{"formula": "orthorhombic sodium sulphide", "sg": "Pnma, #62", "case": "(010) surface, 10.8 Å film", "xc": "PBE", "ionization potential (IP) [eV]": 4.1}
{"formula": "orthorhombic C1 N2 Ta3", "sg": "Ama2, #40", "case": "(010) surface, 4.5 Å film", "xc": "PBE", "computed electronic band gap [eV]": 0.0}